First-principles data

| formula | space group | system | theory | remark | result |
|---|---|---|---|---|---|
| FeCo4Pt | P6/mmm | - | DFT (PBEsol) | - | heat of formation 0.00 eV per atom |
| Pd4MgSr2Sb3 | P-4m2, #115 | biaxially strained by +1.2% in the (100) plane | PET-MAD-S 1.6 (machine-learned potential) | - | mean atomic volume 23.1 Å3/atom |
| Pb2Cd2SSe3 | R3m | - | MACE-MPA-0 (machine-learned potential) | without LO-TO splitting | highest optical phonon frequency at Γ 200 cm^-1 |
| C4H6O | C2/c, #15 | - | SevenNet-0+D3(BJ) (machine-learned potential) | doubtful: it relaxed to a cell whose proportions differ from the given one's by over 8% | heat of formation -0.29 eV per atom |
| V3Al | Pm-3n | +1.5% biaxial strain in the (001) plane, other dimensions held | DFT (r2SCAN) | - | ⟨dNN⟩ 2.455 Å; shortest V–X distance (X in the first shell) 2.364 Å; maximum first-shell bond length around vanadium 2.981 Å |
| Ga5As4Sb | R-3m, #166 | - | hybrid DFT (HSE06) | doubtful | DOS within ~0.2 eV of EF 0.404 states/eV per atom |
| LaAu2Cu2 | I4/mmm | - | DFT (PBEsol) | - | mean atomic volume 19.2 Å3/atom |
| AlCdRh4Sc2 | P4/mmm, #123 | at the lattice parameters of Sc2Rh4TlAl | DFT (r2SCAN) | - | DOS within ~0.2 eV of EF 0.309 states/eV per atom; GH 72.83 GPa; Young's modulus (Voigt–Reuss–Hill average) 188.7 GPa; single-crystal elastic constant C11 250.9 GPa; single-crystal elastic constant C12 100.6 GPa; single-crystal elastic constant C13 110.9 GPa |